1. (NH4)2C4O4 (C2/m), (110) surface: r2SCAN+rVV10 surface energy 0.30 J/m2